{"compound": "InGaZnO4", "space_group": "P2/m", "system": "Li on Zn's site next to interstitial H, Ga and Zn ordered in rows, charge 0, atom: O with 2 Ga at 1.87 Å, 1 Li at 1.90 Å and 1 Zn at 2.29 Å, 1.9 Å from the defect", "method": "PBEsol ΔSCF on r2SCAN geometries", "remark": "such values missed their lab check", "core-level O 1s binding-energy shift (relative to the same site in the perfect crystal) [eV]": -0.45, "core-level O 1s binding-energy shift (relative to the mean over O's sites in the perfect crystal) [eV]": -0.18}
{"compound": "Al2O3 on the In-terminated InP(001) surface", "system": "O atom (bonded to 3 Al at 1.78 to 1.94 Å; 6.0 Å into the amorphous Al2O3 from the interface) in a stack", "method": "HSE06 ΔSCF", "remark": "atoms' shifts narrowly missed their lab check; one small model of the interface", "core-level O 1s binding-energy shift (relative to the mean line inside the amorphous Al2O3) [eV]": 0.61}
{"compound": "amorphous oxide with a metal composition of In:Ga:Zn = 10:1:1", "system": "O atom (neighbours Ga at 1.87 Å (which has 5 O), In at 2.09 Å (6 O), In at 2.19 Å (5 O)), defect-free, quenched sample 3", "method": "HSE06 ΔSCF on r2SCAN geometries", "remark": "not checked against measurements; a learned potential made the glass", "core-level O 1s binding-energy shift (relative to its element's mean in the defect-free film) [eV]": 0.03}
{"compound": "amorphous Si3N4 with 4.3 F and 4.3 NH per nm²", "system": "O atom (in OH; bonded to H, and to Si of the surface; accepting an H bond from N) of reacted H2O (split into OH (on Si) and H (on N)), coverage 0.86 per nm²", "method": "HSE06 ΔSCF on r2SCAN+rVV10 geometries", "remark": "not checked against measurements; one small patch, and a learned potential made the glass; the surface is metastable, as it has a lower form; other products may be lower", "core-level O 1s binding-energy shift (relative to O bonded to 2 H in gaseous H2O) [eV]": -1.26}
{"compound": "Si0.5Ge0.5(100)-(2×1) with the dangling bond of every dimer atom saturated by one H", "system": "O atom (in C5H11O2; bonded to H and C) of reacted tBuCOOH (turned into C5H11O2 (with H from the slab, on Si)), coverage 0.82 per nm²", "method": "HSE06 ΔSCF on r2SCAN+rVV10 geometries", "remark": "not checked against measurements; one random arrangement of the alloy; other products may be lower", "core-level O 1s binding-energy shift (relative to O bonded to H and C in gaseous tBuCOOH) [eV]": -2.42}
{"compound": "amorphous Ga-Zn mixed oxide with a molar Ga-to-Zn ratio of 1:1", "system": "O atom (neighbours Ga at 1.86 Å (which has 4 O), Ga at 1.94 Å (3 O), Zn at 1.94 Å (4 O); 3.08 Å from the defect) at an O vacancy (charge 0; the missing O was bonded to 1 Ga and 2 Zn; nearest metals Ga at 1.4 Å, Zn at 1.6 Å, Zn at 2.2 Å, Ga at 3.1 Å and Ga at 3.5 Å)", "method": "r2SCAN ΔSCF", "remark": "not checked against measurements; a learned potential made the glass", "core-level O 1s binding-energy shift (relative to its element's mean in the defect-free film) [eV]": -0.09}
{"compound": "Ru(0001), with a full layer of H in fcc hollows", "system": "O atom (bonded to N) of intact adsorbed NO, coverage 0.99 per nm²", "method": "RPBE ΔSCF on r2SCAN+rVV10 geometries", "remark": "not checked against measurements; a bond of the surface opens", "core-level O 1s binding-energy shift (relative to O bonded to 2 H in gaseous H2O, after adding the adsorbate-free surface's work function) [eV]": -4.53}
{"compound": "amorphous oxide with a metal composition of In:Ga:Zn = 1:1:2", "system": "O atom (of a hydroxyl; neighbours Zn at 1.98 Å (which has 5 O), Zn at 2.05 Å (4 O), In at 2.33 Å (6 O); H at 1.002 Å; 1.0 Å from the defect) at interstitial H (charge +1; as a hydroxyl; nearest metals Zn at 2.2 Å, Zn at 2.4 Å, Zn at 2.5 Å, Ga at 2.5 Å and In at 2.7 Å)", "method": "LAK ΔSCF on r2SCAN geometries", "remark": "a learned potential made the glass; without the cell's charged background, about 0.2 eV higher per unit of positive charge", "core-level O 1s binding-energy shift (relative to its element's mean in the defect-free film) [eV]": 1.50}
{"compound": "amorphous SiO2 on an amorphous InGaZnO4 substrate (structural model 2)", "system": "O atom (bonded to 1 H at 0.97 Å and 2 Ga at 1.95 Å; bonded to the added H; 4.1 Å into the amorphous InGaZnO4 from the interface) at N on O's site with added H (charge +4; spin moment 2 μB; 2.6 Å into the amorphous InGaZnO4 from the interface) in a stack", "method": "r2SCAN ΔSCF on HSE06 geometries", "remark": "atoms' shifts narrowly missed their lab check; one small model of the interface; the mean of any spin-split line; includes a wider rearrangement of the stack", "core-level O 1s binding-energy shift (relative to the same atom without the defect) [eV]": 2.66}
{"compound": "bare monoclinic HfO2(-111)", "system": "O atom (in C2H3O2; bonded to C, and to Hf of the surface; one of 2 alike) of reacted acetic acid (split into C2H3O2 (on Hf) and H (on O)), coverage 0.76 per nm²", "method": "PBEsol ΔSCF on r2SCAN+rVV10 geometries", "remark": "not checked against measurements; other products may be lower", "core-level O 1s binding-energy shift (relative to O bonded to C in gaseous AcOH) [eV]": -0.93}
{"compound": "SiO2/Si(110) interface", "system": "O atom (bonded to 2 Si at 1.59 to 1.72 Å with an angle of 130°; 2.3 Å from the defect's centre; 1.2 Å into the amorphous SiO2 from the interface) at interstitial H (charge -1; 0.1 Å into the Si from the interface) in a stack", "method": "HSE06 ΔSCF", "remark": "atoms' shifts narrowly missed their lab check; one small model of the interface", "core-level O 1s binding-energy shift (relative to the same atom without the defect) [eV]": -1.34}
{"compound": "α-quartz SiO2", "system": "arsenic-for-silicon substitution (As_Si), charge +1, atom: O with 1 As at 1.68 Å and 1 Si at 1.68 Å, 1.7 Å from the defect", "method": "HSE06 ΔSCF on r2SCAN geometries", "remark": "such values missed their lab check", "core-level O 1s binding-energy shift (relative to the perfect crystal) [eV]": 2.10}